DFT results

SiH3CH3(ads) → SiH2CH3(ads) + H(ads) on Mo3Si(110) (Si termination, Mo precoverage 17.7 nm⁻²), simulation cell of 1.35 nm² in the surface plane
functional: r2SCAN+rVV10//rev-vdW-DF2
remark: the same calculation in rev-vdW-DF2 missed its lab check on clean surfaces' barriers; no saddle, as the path falls straight to the products; a reactant or product has no intact minimum; further bonds break past the saddle
E_max(proposed path) − E(gas-phase reactant): -1.50 eV